Relaxed structures from a DFT study of the reaction SiH3N(CH3)2* → N(CH3)2* + SiH3* on Si-terminated MnP-type RhSi(011) (axes b < a < c) precovered with 3.8 CH2CHCH2 per nm²

They can include metastable forms and reference structures, such as a clean host or a free molecule. Learned potentials proposed many of the starting structures, and made any amorphous part.

A slab (C18H30Rh48Si48), relaxed in rev-vdW-DF2 with the first 48 atoms held:
144
Lattice="13.2151 0 0 -5.5688 11.9845 0 0 0 25" pbc="T T F"
Si 12.645 1.027 6
Si 5.431 1.414 6
Si 7.949 4.023 6
Si 0.735 4.41 6
Si 3.253 7.019 6
Si 9.255 7.406 6
Si -1.443 10.016 6
Si 4.559 10.403 6
Rh 10.353 0.718 6.726
Rh 1.421 2.201 6.726
Rh 5.657 3.714 6.726
Rh 9.94 5.197 6.726
Rh 0.961 6.71 6.726
Rh 5.244 8.194 6.726
Rh -3.735 9.707 6.726
Rh 0.548 11.19 6.726
Rh 3.475 0.243 6.992
Rh 7.711 1.756 6.992
Rh -1.221 3.239 6.992
Rh 3.015 4.752 6.992
Rh 7.298 6.235 6.992
Rh -1.681 7.748 6.992
Rh 2.602 9.231 6.992
Rh 6.838 10.744 6.992
Si 3.701 2.543 7.718
Si 9.702 2.93 7.718
Si -0.995 5.539 7.718
Si 5.006 5.926 7.718
Si 7.524 8.535 7.718
Si 0.31 8.922 7.718
Si 2.828 11.531 7.718
Si -4.386 11.918 7.718
Si 0.161 2.173 8.795
Si 6.162 2.559 8.795
Si 8.68 5.169 8.795
Si 1.466 5.556 8.795
Si 3.984 8.165 8.795
Si -3.23 8.552 8.795
Si -0.712 11.161 8.795
Si 5.289 11.548 8.795
Rh 6.848 0.35 9.521
Rh 11.084 1.863 9.521
Rh 2.152 3.346 9.521
Rh 6.388 4.859 9.521
Rh -2.544 6.343 9.521
Rh 1.692 7.856 9.521
Rh 5.975 9.339 9.521
Rh -3.004 10.852 9.521
Rh 8.447 2.937 9.713
Rh 3.741 5.933 9.72
Rh 8.067 7.393 9.725
Rh 3.365 10.383 9.702
Rh 7.56 11.93 9.699
Rh 4.239 1.393 9.755
Rh -0.474 4.389 9.801
Rh -0.964 8.908 9.793
Si 8.236 9.721 10.446
Si 9.106 0.724 10.453
Si 1.971 1.073 10.457
Si 4.407 3.729 10.45
Si 10.486 4.045 10.532
Si 5.775 7.079 10.471
Si 1.07 10.079 10.489
Si -0.316 6.73 10.565
Si 5.662 0.406 11.746
Si 11.611 0.85 11.676
Si 0.953 3.459 11.691
Si 7.012 3.789 11.667
Si 9.519 6.416 11.662
Si 2.257 6.818 11.677
Si 4.792 9.401 11.706
Si -2.425 9.826 11.691
Rh 7.691 1.573 12.179
Rh 3.002 4.596 12.225
Rh 7.15 6.149 12.202
Rh 2.47 9.188 12.174
Rh 6.819 10.582 12.152
Rh 3.317 0.143 12.32
Rh 0.687 1.134 12.339
Rh 4.999 2.623 12.396
Rh 4.528 7.137 12.431
Rh 8.798 8.606 12.399
Rh 4.119 11.595 12.394
Rh -1.282 3.143 12.548
Rh 9.244 4.108 12.451
Rh 0.281 5.646 12.494
Rh -1.703 7.692 12.54
Rh -0.134 10.136 12.474
Si 5.236 4.938 13.04
Si 2.703 2.348 13.196
Si -4.261 10.929 13.205
Si 9.793 1.884 13.281
Si -2.046 5.334 13.294
Si 0.688 7.924 13.318
Si 6.528 8.338 13.267
Si 1.866 11.315 13.309
H 12.468 1.106 14.465
H 9.393 7.754 14.467
C 3.082 0.2 14.589
C -2.787 7.408 14.623
C 11.918 2.037 14.66
C -0.586 3.234 14.731
H 0.504 3.223 14.673
C -1.764 8.353 14.724
H -1.991 9.416 14.688
H 2.511 7.745 14.86
H -1.523 11.742 14.856
C 2.978 1.672 14.961
C -2.597 5.979 15.023
C -3.689 11.329 14.974
C 10.492 1.866 15.066
C 1.435 7.665 15.105
H 1.539 5.48 15.2
C 6.457 8.405 15.2
C 1.976 11.403 15.241
H 3.945 2.068 15.318
H -1.007 4.064 15.297
H -0.886 8.081 15.309
H 9.693 5.506 15.38
H 8.155 0.302 15.484
H 6.344 7.35 15.507
H 2.567 10.503 15.491
H -4.461 11.908 15.507
H 10.318 0.932 15.614
H 10.114 2.73 15.635
H 7.438 8.769 15.551
H 4.342 8.874 15.565
H -3.432 10.46 15.601
H 2.204 1.876 15.72
C 5.36 9.243 15.745
H -1.804 5.896 15.782
C 1.165 6.355 15.751
H 1.189 8.512 15.767
H 0.079 10.526 15.94
C 0.702 11.428 16.003
C 5.522 10.395 16.408
H 6.517 10.8 16.611
C 5.839 0.472 16.743
H 6.426 1.389 16.838
H 4.667 10.954 16.791
C 0.524 6.17 16.913
H 4.888 0.434 17.277
H 0.369 5.173 17.327
H 0.154 7.014 17.503
